DFT results

## ordered Cd0.25Zn0.75O [Amm2]
MACE-MPA-0 (machine-learned potential) results
bulk modulus B0: 104 GPa

## GaP [R-3m]
PET-OMat-S+D3(BJ) (machine-learned potential) results
bulk modulus B0: 74 GPa
experimental value: GaP (cubic, F-43m): bulk modulus = 89 GPa

## Fe3CoPdNi [P4mm]
MACE-MPA-0 (machine-learned potential) results
bulk modulus B0: 154 GPa

## WCo [P-6m2]
SevenNet-0 (machine-learned potential) results
bulk modulus B0: 349 GPa

## SnSiO3 [Pm-3m]
PBEsol results
bulk modulus B0: 222 GPa

## PbSnCl4 [R-3m]
LDA results
bulk modulus B0: 25 GPa

## Ca3GeP [Pm-3m]
SevenNet-0 (machine-learned potential) results
bulk modulus B0: 41 GPa

## L12 CdPt3
PBE results
bulk modulus B0: 190 GPa

## InLuSi2O7 [C2]
PBEsol results
bulk modulus B0: 154 GPa

## TaK2PO6 [Fm-3m]
PET-OMAD-S (machine-learned potential) results
bulk modulus B0: 213 GPa

## NbZr2O6 [I4/mmm]
SevenNet-0 (machine-learned potential) results
bulk modulus B0: 211 GPa

## ordered CuAl0.5Ga0.5O2 [P-3m1]
PBEsol results
bulk modulus B0: 178 GPa